| Crystal | Symmetry | Method | Result |
|---|---|---|---|
| C26H34N2O4 | P-1 | r²SCAN+rVV10 | shortest C–H bond length 1.08 angstrom; shortest C–O bond length 1.25 angstrom; NN C–C separation 1.36 angstrom; shortest C–N bond length 1.39 angstrom |
| FeNi5Pt2 | Pbam | DFT (r2SCAN) | magnetic moment at the Fe site 3.29 μ_B; magnetic moment at the Pt site 0.37 μ_B |
| Cu2V3(P5TeO20)(PO4) | P1 | r²SCAN+U | magnetization 0.081 T |
| Tb3YS6 | R-3 | r²SCAN+rVV10 shifted to the HSE06 gap | n(E ⊥ c) at 589 nm 2.46; refractive index along the c axis at 589 nm 2.43 |
| NH4NaNi3(P2O7)2·2H2O | C2/c | r²SCAN+U | shortest O–H bond length 0.98 angstrom; shortest N–H bond length 1.02 angstrom; shortest P–O bond length 1.51 angstrom; shortest Ni–O bond length 2.04 angstrom; shortest Na–O bond length 2.22 angstrom |
| RbHg2TiBr8 | P-1 | r²SCAN+U+rVV10 | number of electrons in occupied 4p states per Rb atom 6.0; barycentre of the filled part of the Rb 4p band referenced to the valence band edge E_v -9.99 eV; number of electrons in occupied 5d states per Hg atom 10; barycentre of the filled part of the Hg 5d band referenced to the valence band edge E_v -6.40 eV; number of electrons in occupied 3d states per Ti atom 2.5; barycentre of the filled part of the Ti 3d band referenced to the valence band edge E_v -1.87 eV |
| Fe7Al2 | P-3m1 | DFT (r2SCAN) | electronic DOS at the Fermi energy 0.54 per eV per atom |
| Hg3As2Br2 | P-1 | r²SCAN+rVV10 shifted to the HSE06 gap | computed excess of the optical onset over the energy gap 0.44 eV; optical absorption edge at 10 μm⁻¹ (direct transitions only) 2.46 eV; linear absorption coefficient (direct transitions, 589 nm) 3.6 per μm; limiting efficiency of a 0.5-micrometre-thick solar cell based on the direct absorption spectrum 17.6 % |
| Tl2AgCaBr5 | Cmc2_1 | hybrid DFT (HSE06) | computed smallest direct band-gap energy E_g,dir 3.76 eV; computed band gap with SOC 3.26 eV; computed E_g^dir (with SOC) 3.53 eV |
| Bi6CdNb3O18 | P1 | DFT (r2SCAN) | mean Bader charge on bismuth atoms 2.01 e; mean Bader charge on cadmium atoms 1.34 e; mean Bader charge on niobium atoms 2.82 e; mean Bader charge on oxygen atoms -1.21 e |
| TaNbWMo | F-43m | DFT (r2SCAN) | elastic constant C11 391 GPa; elastic constant C12 166 GPa; elastic constant C44 59.5 GPa |
| ScAgSn2 | P4/mmm | DFT (r2SCAN) | energy width ΔE of the hyperbolic window 0.00 eV; avg. Im ε_inter for λ from 800 to 2500 nm 41 |